Simulation summary

ordered Hg0.5Cd0.5Se (R3m) was studied in r2SCAN+rVV10, where its states at the Fermi level per eV per atom of its element (Hg 5d) equals 0.001, its states at the Fermi level per eV per atom of its element (Cd 4d) equals 0.00 and its states at the Fermi level per eV per atom of its element (Se 4p) equals 0.003.
Zr3Ni8In (R3m) was studied in r2SCAN, where its states at the Fermi level per eV per atom of its element (Zr 4d) equals 0.58, its states at the Fermi level per eV per atom of its element (Ni 3d) equals 0.59, its states at the Fermi level per eV per atom of its element (In 5s) equals 0.058 and its states at the Fermi level per eV per atom of its element (In 5p) equals 0.47.
TbTiSi (P4/nmm) was studied in r2SCAN, where its states at the Fermi level per eV per atom of its element (Tb 5d) equals 0.51, its states at the Fermi level per eV per atom of its element (Ti 3d) equals 0.53 and its states at the Fermi level per eV per atom of its element (Si 3p) equals 0.097.
CaPd2Al9 (I4_1/amd) was studied in r2SCAN, where its states at the Fermi level per eV per atom of its element (Ca 3d) equals 0.27, its states at the Fermi level per eV per atom of its element (Pd 4d) equals 0.15 and its states at the Fermi level per eV per atom of its element (Al 3p) equals 0.22.
La5PdGe2 (Pbam) was studied in r2SCAN, where its states at the Fermi level per eV per atom of its element (La 5d) equals 0.74, its states at the Fermi level per eV per atom of its element (La 4f) equals 0.070, its states at the Fermi level per eV per atom of its element (Pd 4d) equals 0.093, its states at the Fermi level per eV per atom of its element (Ge 4s) equals 0.005 and its states at the Fermi level per eV per atom of its element (Ge 4p) equals 0.14.
SnTe2 (P6_3mc) was studied in r2SCAN+rVV10, where its states at the Fermi level per eV per atom of its element (Sn 5s) equals 0.066, its states at the Fermi level per eV per atom of its element (Sn 5p) equals 0.032, its states at the Fermi level per eV per atom of its element (Te 5s) equals 0.009 and its states at the Fermi level per eV per atom of its element (Te 5p) equals 0.37.
Within r2SCAN, Pt6ZnSn (P4/mmm) is found to have a states at the Fermi level per eV per atom of its element (Pt 5d) of 0.85, a states at the Fermi level per eV per atom of its element (Zn 3d) of 0.009, a states at the Fermi level per eV per atom of its element (Sn 5s) of 0.096 and a states at the Fermi level per eV per atom of its element (Sn 5p) of 0.16.
Within r2SCAN, YPt2Ga (P63/mmc) is found to have a states at the Fermi level per eV per atom of its element (Y 4d) of 0.57, a states at the Fermi level per eV per atom of its element (Pt 5d) of 0.19, a states at the Fermi level per eV per atom of its element (Ga 4s) of 0.045 and a states at the Fermi level per eV per atom of its element (Ga 4p) of 0.64.
Within r2SCAN, PdInSn (F-43m) is found to have a states at the Fermi level per eV per atom of its element (Pd 4d) of 0.15, a states at the Fermi level per eV per atom of its element (In 5s) of 0.075, a states at the Fermi level per eV per atom of its element (In 5p) of 0.25, a states at the Fermi level per eV per atom of its element (Sn 5s) of 0.059 and a states at the Fermi level per eV per atom of its element (Sn 5p) of 0.39.
Cu6AsSe2 (C2/c) was studied in r2SCAN, where its states at the Fermi level per eV per atom of its element (Cu 3d) equals 0.26, its states at the Fermi level per eV per atom of its element (As 4s) equals 0.021, its states at the Fermi level per eV per atom of its element (As 4p) equals 0.69 and its states at the Fermi level per eV per atom of its element (Se 4p) equals 0.61.
Sc3Te3Se (I4_132) was studied in r2SCAN+rVV10, where its states at the Fermi level per eV per atom of its element (Sc 3d) equals 0.90, its states at the Fermi level per eV per atom of its element (Te 5s) equals 0.001, its states at the Fermi level per eV per atom of its element (Te 5p) equals 0.13 and its states at the Fermi level per eV per atom of its element (Se 4p) equals 0.033.
Sr3Pd (Cmcm) was studied in r2SCAN+rVV10, where its states at the Fermi level per eV per atom of its element (Sr 4d) equals 0.44 and its states at the Fermi level per eV per atom of its element (Pd 4d) equals 0.055.
Y3Pd2Zn3 (P-62m) was studied in r2SCAN, where its states at the Fermi level per eV per atom of its element (Y 4d) equals 0.90, its states at the Fermi level per eV per atom of its element (Pd 4d) equals 0.093 and its states at the Fermi level per eV per atom of its element (Zn 3d) equals 0.006.
Within r2SCAN, HfPdCuZn (F-43m) is found to have a states at the Fermi level per eV per atom of its element (Hf 5d) of 1.30, a states at the Fermi level per eV per atom of its element (Pd 4d) of 0.24, a states at the Fermi level per eV per atom of its element (Cu 3d) of 0.17 and a states at the Fermi level per eV per atom of its element (Zn 3d) of 0.011.
Rb2PuO5 (P4/mmm) was studied in r2SCAN, where its states at the Fermi level per eV per atom of its element (Pu 6d) equals 0.013, its states at the Fermi level per eV per atom of its element (Pu 5f) equals 0.50 and its states at the Fermi level per eV per atom of its element (O 2p) equals 0.49.
Within r2SCAN, Mg13Al16 (I-43m) is found to have a states at the Fermi level per eV per atom of its element (Al 3p) of 0.36.
Within r2SCAN, Ba5P (P4/mmm) is found to have a states at the Fermi level per eV per atom of its element (Ba 5d) of 0.47 and a states at the Fermi level per eV per atom of its element (P 3p) of 0.042.
LaCo2In9 (P6/mmm) was studied in r2SCAN, where its states at the Fermi level per eV per atom of its element (La 5d) equals 0.96, its states at the Fermi level per eV per atom of its element (La 4f) equals 0.16, its states at the Fermi level per eV per atom of its element (Co 3d) equals 0.77, its states at the Fermi level per eV per atom of its element (In 5s) equals 0.070 and its states at the Fermi level per eV per atom of its element (In 5p) equals 0.12.
Within r2SCAN+rVV10, Ba6Au3IBr2 (C2/m) is found to have a states at the Fermi level per eV per atom of its element (Ba 5d) of 0.31, a states at the Fermi level per eV per atom of its element (Au 5d) of 0.008, a states at the Fermi level per eV per atom of its element (I 5p) of 0.020 and a states at the Fermi level per eV per atom of its element (Br 4p) of 0.013.
Within r2SCAN, Ta5Sb4 (I4/m) is found to have a states at the Fermi level per eV per atom of its element (Ta 5d) of 0.57, a states at the Fermi level per eV per atom of its element (Sb 5s) of 0.015 and a states at the Fermi level per eV per atom of its element (Sb 5p) of 0.10.
Within r2SCAN, Ba3InGa3 (C2/m) is found to have a states at the Fermi level per eV per atom of its element (Ba 5d) of 0.57, a states at the Fermi level per eV per atom of its element (In 5s) of 0.020, a states at the Fermi level per eV per atom of its element (In 5p) of 0.20, a states at the Fermi level per eV per atom of its element (Ga 4s) of 0.024 and a states at the Fermi level per eV per atom of its element (Ga 4p) of 0.59.
Bi2Co2O7 (Fd-3m) was studied in r2SCAN+U, where its states at the Fermi level per eV per atom of its element (Bi 6s) equals 0.14, its states at the Fermi level per eV per atom of its element (Bi 6p) equals 0.002, its states at the Fermi level per eV per atom of its element (Co 3d) equals 0.15 and its states at the Fermi level per eV per atom of its element (O 2p) equals 0.13.
HfTiMnIn (P4mm) was studied in r2SCAN, where its states at the Fermi level per eV per atom of its element (Hf 5d) equals 0.50, its states at the Fermi level per eV per atom of its element (Ti 3d) equals 0.69, its states at the Fermi level per eV per atom of its element (Mn 3d) equals 0.67, its states at the Fermi level per eV per atom of its element (In 5s) equals 0.018 and its states at the Fermi level per eV per atom of its element (In 5p) equals 0.17.
Within r2SCAN, UCo2Ge2 (I4/mmm) is found to have a states at the Fermi level per eV per atom of its element (U 6d) of 0.30, a states at the Fermi level per eV per atom of its element (U 5f) of 0.84, a states at the Fermi level per eV per atom of its element (Co 3d) of 0.44, a states at the Fermi level per eV per atom of its element (Ge 4s) of 0.021 and a states at the Fermi level per eV per atom of its element (Ge 4p) of 0.15.